Simulation summary

According to DFT (r2SCAN), the Zn2IrTi(110) surface (space group F-43m) (6.5 Å film) (remark: doubtful: the cell's symmetry or starting geometry may have kept it from a lower structure) has a γ_surf of 1.69 J/m².

At the HISS level, the Ga4Ca3Si2(110) surface (space group C2/m) (7.8 Å film) (remark: doubtful: it includes the strain energy of another functional's geometry) shows a γ_surf of 1.15 J/m².

At the r2SCAN+SOC level, the (001) face of ytterbium dodecaboride (YbB12) (space group Fm-3m) (3.7 Å film) (remark: doubtful: it includes the strain energy of another functional's geometry) shows a γ_surf of 3.77 J/m².

At the DFT (r2SCAN) level, the fluorite-type nickel disilicide(311) surface (14.6 Å film) shows a γ_surf of 1.40 J/m².

According to r2SCAN+rVV10, the Ga2NAs(11-20) surface (space group R3m) (3.6 Å film) (remark: doubtful: it includes the strain energy of another functional's geometry) has a γ_surf of 0.37 J/m².

At the hybrid DFT (HSE06) level, the (11-20) surface of AuInBi (space group P63mc) (6.7 Å film) (remark: doubtful: it includes the strain energy of another functional's geometry) shows a γ_surf of 0.43 J/m².

According to MACE-MPA-0 (machine-learned potential), the In3Rh2La2(100) surface (space group C2/m) (9.4 Å film) has a γ_surf of 0.82 J/m².

At the vdW-DF3-opt1 level, the CuNi2Ti(110) surface (space group P4/mmm) (4.3 Å film) (remark: doubtful: it includes the strain energy of another functional's geometry) shows a γ_surf of 1.93 J/m².

At the DFT (r2SCAN) level, the (11-20) surface of MgCdZn2Te4 (space group P3m1) (4.4 Å film) shows a γ_surf of 0.24 J/m².

At the DFT (r2SCAN) level, the (010) surface of Sr2Ag2Ga (space group C2/c) (12.1 Å film) shows a γ_surf of 0.70 J/m².

At the MACE-MPA-0 (machine-learned potential) level, the B2 CdDy(110) surface (13.1 Å film) shows a γ_surf of 0.81 J/m².

At the r2SCAN+SOC level, the (10-10) surface of TaZn3 (space group P63/mmc) (11.9 Å film) (remark: doubtful: it includes the strain energy of another functional's geometry) shows a γ_surf of 1.96 J/m².

At the DFT (PBEsol) level, the InTi2Hf3(010) surface (space group Cmmm) (19.8 Å film) shows a γ_surf of 2.16 J/m².

At the LAK level, the cubic zinc telluride(110) surface (12.8 Å film) (remark: doubtful: it includes the strain energy of another functional's geometry) shows a γ_surf of 0.32 J/m². In experiments on the (110) surface of ZnTe (F-43m), the surface energy is 0.56 J/m² ((110) face, fracture energy, fracture experiments).

At the HISS level, the AlAuS2(110) surface (space group P2/c) (15.7 Å film) (remark: doubtful: it includes the strain energy of another functional's geometry) shows a γ_surf of 0.65 J/m².

According to DFT (PBEsol), the IrZrAs(10-10) surface (space group P-62m) (5.7 Å film) (remark: doubtful: the cells may differ in a second way, such as a distortion that only some of them made, so their differences needn't come from the stated change) has a γ_surf of 2.00 J/m².

According to hybrid DFT (HSE06), the Sn3Ge4C(11-20) surface (space group P3m1) (8.1 Å film) (remark: doubtful: it includes the strain energy of another functional's geometry) has a γ_surf of 0.64 J/m².

According to HSE12s, the ordered Ta0.8Nb0.2C(001) surface (space group I4/m) (4.4 Å film) (remark: doubtful: it includes the strain energy of another functional's geometry) has a γ_surf of 1.92 J/m².

At the PET-OMat-S (machine-learned potential) level, the (100) surface of Al2MnWO8 (space group Cmmm) (9.3 Å film) shows a γ_surf of 1.66 J/m².

According to MEAM (force field), the NiPd5(10-10) surface (space group R32) (5.4 Å film) has a γ_surf of 1.65 J/m².

At the DFT (r2SCAN) level, the GaCoRhHf(110) surface (space group F-43m) (6.5 Å film) (remark: doubtful: it includes the strain energy of another functional's geometry) shows a γ_surf of 2.03 J/m².

According to r2SCAN+SOC, the AuMgBa2(11-20) surface (space group R3m) (19.0 Å film) (remark: doubtful: it includes the strain energy of another functional's geometry) has a γ_surf of 0.46 J/m².

According to hybrid DFT (HSE06), the AgAuBaGe2(100) surface (space group I-4m2) (9.1 Å film) (remark: doubtful: it includes the strain energy of another functional's geometry) has a γ_surf of 0.74 J/m².

At the hybrid DFT (HSE06) level, the Pt2Fe(001) surface (space group I41/amd) (5.7 Å film) (remark: doubtful: it includes the strain energy of another functional's geometry) shows a γ_surf of 2.20 J/m².